Simulation summary

NiCu5 [Cmmm, No. 65] was studied in HSE06, where its electronic DOS in a window of about ±0.2 eV centered on the Fermi energy equals 0.241 states/eV per atom.

Within MS-PBEl, Nb2N [I41/amd] is found to have an electronic DOS in a window of about ±0.2 eV centered on the Fermi energy of 0.487 states/eV per atom.

Within HSE06, CsTaAs2O8 [C2/m] is found to have a volume of 19 Å^3/atom.

Ti3Sn [Pm-3m, No. 221] was studied in LDA, where its electronic DOS in a window of about ±0.2 eV centered on the Fermi energy equals 1.492 states/eV per atom, its Fermi velocity averaged over the Fermi surface equals 2.082 10⁵ m/s, its G_Hill equals 28.62 GPa, its E_Hill equals 80.06 GPa, its elastic stiffness coefficient c11 equals 131.9 GPa and its elastic stiffness coefficient c12 equals 131.2 GPa.

Within PBEsol+DMFT, SrRuTeO6 [P-31c, No. 163] is found to have a computed energy gap of 0.5 eV.

Within r2SCAN-L, LiSn2Cl5 [P1, No. 1] (biaxial ε∥ = +1%, (001) plane) is found to have a computed Eg^dir of 2.858 eV.

Within PBEsol, Pd6NiAg [P4/mmm, No. 123] (uniaxial strain ε = -0.5% along [001]) is found to have an electronic DOS in a window of about ±0.2 eV centered on the Fermi energy of 1.522 states/eV per atom, a spin polarisation of the electronic states near the Fermi level of -40.10 %, a maximum site-projected spin moment of 0.761 μ_B, an E_MAE (easy axis > 0) of -0.011 meV atom⁻¹, a magnetocrystalline anisotropy energy density (positive for an easy axis) of -0.128 MJ/m³ and a M_orb for the most magnetic atomic species of 0.099 μ_B.

Within PBEsol, Mg5Ni3O8 [R-3m, No. 166] (↑↑↓ spin order) (remark: doubtful) is found to have a computed energy gap of 0.9 eV.